a-SiO2 (4.1 OH/nm²), reaction O-H* + SiH3Me → O-SiH2Me* + H2 (first ligand exchange), in-plane supercell area of 1.45 nm²; r2SCAN+rVV10 (remark: one patch of a glass that a learned potential made); final-state Si–O bond length (new bond): 1.67 Å; final-state H–O bond length (new bond): 0.97 Å